DFT results

## NbTaTe₈ (P422)
PBEsol results
ΔEf: -0.31 eV/atom

## Ga4AlAs5 (Cm)
r2SCAN results
ΔEf: -0.49 eV/atom

## TiIrAl2 (I-4m2)
HSE06 results
remark: doubtful: it includes the strain energy of another functional's geometry
ΔEf: -0.76 eV/atom

## Bi₄ScSbTe₉ (Cm)
r2SCAN+D3(BJ) results
ΔEf: -0.43 eV/atom

## In2Al6AsPSb6 (Cm)
HSE06 results
ΔEf: -0.30 eV/atom

## ZrVS2Se2 (P2/m), sheet, 1 layer
rev-vdW-DF2 results
ΔEf: -1.04 eV/atom

## AuIrTi₄ (P4/mmm)
r2SCAN+SOC results
remark: doubtful: it includes the strain energy of another functional's geometry
ΔEf: -0.59 eV/atom

## Pd₃Mn₂ (I4/mmm)
HSE06 results
remark: not the ground state; doubtful: it includes the strain energy of another functional's geometry
ΔEf: -0.61 eV/atom

## AlGaBAs₃ (Imm2)
MACE-MPA-0 (machine-learned potential) results
ΔEf: -0.11 eV/atom

## IrMoNbZr (F4̄3m)
optB88-vdW results
ΔEf: -0.48 eV/atom

## VTe₄ (P4/mcc)
PBEsol results
ΔEf: -0.19 eV/atom

## InAlCoZr₃Hf₃ (P6̄)
mBEEF results
ΔEf: -0.29 eV/atom

## PbGe3 (I-42d)
r2SCAN results
ΔEf: 0.14 eV/atom

## NbZr₄C₅ (I4/mmm)
HSE06 results
ΔEf: -0.95 eV/atom

## LuSbO4 (P4/nbm)
r2SCAN results
ΔEf: -2.60 eV/atom

## Pb3SnS3Se (R3m)
LDA results
remark: doubtful: it includes the strain energy of another functional's geometry
ΔEf: -0.53 eV/atom

## CaBa₅ (P6̄2m)
BEEF-vdW results
ΔEf: 0.02 eV/atom

## TaZr₂Ge₆ (C222)
r2SCAN results
ΔEf: -0.42 eV/atom

## Au₅Ru₄ (I4/mmm)
HSE06 results
ΔEf: 0.39 eV/atom

## Sn₂Ge₃SeTe₄ (R3m)
PET-OMAD-S (machine-learned potential) results
ΔEf: -0.20 eV/atom

## Al₃TiRh₆Ir₆ (Fmm2)
LDA results
remark: doubtful: it includes the strain energy of another functional's geometry
ΔEf: -0.50 eV/atom

## Na2Li2TaNb3Te8 (Cm)
PBEsol results
ΔEf: -0.64 eV/atom

## Ga₂TeSe (C2/m), isolated sheet, 1 layer
r2SCAN+D3(BJ) results
ΔEf: -0.48 eV/atom

## WSnS4 (Pmmn)
HSE06 results
remark: doubtful: it includes the strain energy of another functional's geometry
ΔEf: -0.27 eV/atom

## Sn3Si2C (Cm)
PBEsol results
ΔEf: 0.37 eV/atom

## MnTaTi (I4mm)
r2SCAN results
ΔEf: -0.07 eV/atom

## TiZrSi₄ (Pmma)
PBEsol results
ΔEf: -0.71 eV/atom

## Cs2TlCl5 (I4mm)
HSE06 results
ΔEf: -1.50 eV/atom

## Mo₄W₂C₅Si (P3m1)
optB88-vdW results
remark: doubtful: it includes the strain energy of another functional's geometry
ΔEf: -0.14 eV/atom

## Ga₂AlMn₃Sc₆C₃ (C2/m)
MS-PBEl results
remark: doubtful: it includes the strain energy of another functional's geometry
ΔEf: -0.46 eV/atom

## Nb2Sn (I4/mmm)
r2SCAN results
ΔEf: -0.20 eV/atom

## Ga₅RhIrBa (C2/m)
HSE06 results
ΔEf: -0.64 eV/atom